First-principles data

transition-state theory on rev-vdW-DF2//r2SCAN+rVV10 run on otherwise H-covered Si(111), reaction CH3* + H* → CH4(g) (recombinative desorption) at two neighbouring top atoms (Si-CH3 and Si-H), 1.15 nm² cell (remark: r2SCAN+rVV10 missed its lab check on barriers; a state with two lone dangling bonds may have a lower, spin-polarized form) finished: log10 of the rate constant of crossing the barrier in s⁻¹ (400 °C) = -8.0, log10 of the rate constant of crossing the barrier in s⁻¹ (600 °C) = -3.1, log10 of the rate constant of crossing the barrier in s⁻¹ (800 °C) = -0.1, log10 of the rate constant of crossing the barrier in s⁻¹ (1000 °C) = 2.0
transition-state theory on rev-vdW-DF2//r2SCAN+rVV10 run on amorphous SiO₂ surface with an OH density of 4.1 nm⁻², reaction O-SiCl3* + H2O → O-SiCl2(OH)* + HCl (co-reactant's ligand exchange; following O-H* + SiCl4 → O-SiCl3* + HCl; the grafted Si is bonded to one O of the surface), A = 1.45 nm² per surface cell (remark: r2SCAN+rVV10 missed its lab check on barriers; a higher saddle may lie on the way; one patch of a glass that a learned potential made) finished: log10 of the rate constant of crossing the barrier in s⁻¹ (from the adsorbed state, 300 °C) = 4.1, log10 of the rate constant of crossing the barrier in s⁻¹ (from the adsorbed state, 400 °C) = 5.0
transition-state theory on rev-vdW-DF2//r2SCAN+rVV10 run on adsorbate-free Si(001)-(2×1), reaction GeH4(g) → GeH3* + H* (dissociative adsorption; GeH3 goes to the Ge atom and H to the Si atom) at neighbouring atoms of two dimers in one row (bare Si and bare Ge), A = 2.36 nm² per surface cell (remark: r2SCAN+rVV10 missed its lab check on barriers; a state with two lone dangling bonds may have a lower, spin-polarized form) finished: log10 of the rate constant of crossing the barrier in s⁻¹ (from the adsorbed state, 800 °C) = 10.2, log10 of the rate constant of crossing the barrier in s⁻¹ (from the adsorbed state, 1000 °C) = 10.6